First-principles data

Calculations on monoclinic Ag2 Cu1 O12 P4 (space group C2/c) with r2SCAN yield a nearest neighbours (P–O) of 1.48 Å, a nearest neighbours (Cu–O) of 1.94 Å and a nearest neighbours (Ag–O) of 2.30 Å.
Calculations on trigonal Al1 B1 Zn1 (space group P-3m1) with r2SCAN yield a mean Bader basin volume (Zn) of 16.8 Å³, a mean Bader basin volume (Al) of 8.3 Å³ and a mean Bader basin volume (B) of 10.9 Å³.
Calculations on tetragonal Al2 Ir1 Ni2 Pd1 Ti2 (space group P-4m2) with r2SCAN yield a states at the Fermi level of 0.68 per eV per atom.
With r2SCAN, we obtain for orthorhombic Al1 Sc1 (space group Pbam) a nearest neighbours (Al–Al) of 2.73 Å and a nearest neighbours (Sc–Al) of 2.95 Å.
With HSE06, we obtain for monoclinic As1 Bi1 Cr1 O6 (space group C2) a calculated least direct gap of 1.84 eV and a calculated band gap with spin-orbit coupling of 1.72 eV.
With r2SCAN, we obtain for La2AgAu4Al3 (space group P-4m2) a resistivity times mean free path along worst axis of 33.5 ×10⁻¹⁶ Ω m².
Calculations on monoclinic Cs1 Gd1 O12 P4 (space group P2₁/c) with r2SCAN yield a nearest neighbours (P–O) of 1.48 Å, a nearest neighbours (Gd–O) of 2.33 Å and a nearest neighbours (Cs–O) of 3.08 Å.
With r2SCAN, we obtain for monoclinic Pt1 Si2 Sr2 (space group C2/m) a permittivity at 633 nm (ε1) of 3.3 and a permittivity at 633 nm (ε2) of 8.2.
With r²SCAN+rVV10, we obtain for monoclinic Cs2 Dy1 Pu2 S6 (space group C2/m) a nearest neighbours (Dy–S) of 2.74 Å, a nearest neighbours (Pu–S) of 2.74 Å and a nearest neighbours (Cs–S) of 3.50 Å.
Calculations on trigonal As2 S1 Y3 (space group P-3m1) with r2SCAN yield an absorption of a small sphere in water (400 to 700 nm) of 8.7 μm²/μm³ and an absorption of a small sphere in water (700 to 1350 nm) of 19 μm²/μm³.
Calculations on tetragonal Pd5 Sb1 Sc1 (space group P4/mmm) with HSE06 yield a calculated band gap of 0.00 eV.
Calculations on orthorhombic Ba1 Bi1 Cl1 O6 Se2 (space group Cmc2₁) with r2SCAN yield a formation energy of -1.56 eV/atom.
Calculations on BaFeNpO5 (space group C2/c) with r²SCAN+U yield an electron mass (at 2° from c) of 1.0 m_e, an electron mass (along b) of 5.5 m_e and an electron mass (at 2° from the normal to the bc plane) of 8.2 m_e.
With r2SCAN, we obtain for orthorhombic Al1 Cu1 Ga2 Ir2 Zr3 (space group Amm2) a colour CIELAB (L*) of 77, a colour CIELAB (a*) of 3, a colour CIELAB (b*) of 0.00 and a colour CIELAB (C*) of 3.
Calculations on orthorhombic Nb1 O7 Pr3 (space group Cmcm) with r2SCAN yield a nearest neighbours (Nb–O) of 1.99 Å and a nearest neighbours (Pr–O) of 2.32 Å.
Calculations on tetragonal Bi1 In1 Mg6 (space group P4/mmm) with r2SCAN yield a colour CIELAB (L*) of 90, a colour CIELAB (a*) of -2, a colour CIELAB (b*) of -1 and a colour CIELAB (C*) of 2.
With r2SCAN, we obtain for Ba2Cu2Zn15 (space group R-3m) a permittivity at 633 nm (ε1) of -13 and a permittivity at 633 nm (ε2) of 25.
With r²SCAN + spin-orbit coupling, we obtain for orthorhombic Au1 Ba1 La1 Se2 Te1 (space group Cmcm) a valence spin splitting of 0.00 meV, a valence spin splitting coefficient α of 0.00 eV Å, a conduction spin splitting of 0.00 meV and a conduction spin splitting coefficient α of 0.00 eV Å.
Calculations on monoclinic Cr2 Fe3 Rh4 (space group C2/m) with r2SCAN yield a field gradient Vzz (Cr) of 1.70 ×10²¹ V/m², a field gradient's asymmetry (Cr) of 0.84, a quadrupole coupling size (Cr) of 6.17 MHz and a highest NQR line (Cr) of 3.42 MHz.
Calculations on rhombohedral Co3 Pt1 Zr2 (space group R-3m) with r²SCAN + spin-orbit coupling yield a magnetic anisotropy constant of 2.32 MJ/m³, a magnetic anisotropy energy of 0.44 meV per magnetic atom, a magnetic anisotropy field of 13 T, a magnetic hardness parameter of 3.77, a bound on the energy product of 41 kJ/m³ and a spin magnetisation of 0.45 T.
Calculations on Ta2ZnGa2Al3 (space group P-4m2) with r2SCAN yield a plasma frequency of 3.38 eV, a rms Fermi velocity of 5.40 ×10⁵ m/s, a resistivity times mean free path of 23.8 ×10⁻¹⁶ Ω m², a lowest plasma frequency of 3.24 eV, a highest plasma frequency of 3.65 eV and a resistivity times mean free path along best axis of 20.6 ×10⁻¹⁶ Ω m².
With r2SCAN, we obtain for Ta2Cr4Ge3C3 (space group C2/c) a mean Bader charge (Ta) of 1.63 e, a mean Bader charge (Cr) of 1.03 e, a mean Bader charge (Ge) of -0.73 e and a mean Bader charge (C) of -1.72 e.
With r2SCAN, we obtain for tetragonal Ni1 Pt1 Rh1 Ru1 (space group I-4m2) a states at the Fermi level per eV per atom of its element (Ni 3d) of 1.07, a states at the Fermi level per eV per atom of its element (Ru 4d) of 1.17, a states at the Fermi level per eV per atom of its element (Rh 4d) of 0.84 and a states at the Fermi level per eV per atom of its element (Pt 5d) of 0.53.
With r2SCAN, we obtain for tetragonal Mg2 Ni1 Pt1 Zn2 Zr2 (space group P-4m2) a shear modulus of 48.4 GPa, a Young's modulus of 128 GPa, a Poisson ratio of 0.32, a density of 7.69 g/cm³, a hydrostatic bulk modulus of 118 GPa and a universal anisotropy index of 0.78.